Within r²SCAN, the (110) surface of PbSn2SSe2 (I4/mmm, no. 139) (t_film = 5.9 Å) (remark: doubtful: it includes the strain energy of another functional's geometry) is found to have an E_surf of 0.10 J/m^2.